{"formula": "boron nitride", "sg": "F4̄3m", "case": "(Si_B–V_N) defect complex, charge -1, spin 1/2, about C1 symmetry, nucleus: B with 4 N at 1.54 to 1.57 Å, 2.48 Å from the atom with the most spin", "xc": "DD-PBE0 on HSE06 geometries", "isotropic hyperfine parameter a for ¹¹B [MHz]": 12.3, "A_dip(¹¹B) (A∥ = A_iso + 2A_dip) [MHz]": 1.79, "¹¹B quadrupolar coupling constant CQ [MHz]": -0.14, "atomic spin population (Voronoi partitioning) [electrons]": 0.014}